Q: What does r2SCAN give for an O vacancy in the near-interface region of crystalline monoclinic HfO2(001) on amorphous SiO2 (0.2 Å into the monoclinic HfO2 from interface 1, at a site bonded to 2 Hf + 1 Si) (remark: one site in one model; a metastable level in HSE06; the same calculation in HSE06 missed its lab check)?
A: The thermodynamic transition level ε(+1/0) referenced to the valence band maximum of monoclinic HfO2 is 1.97 eV.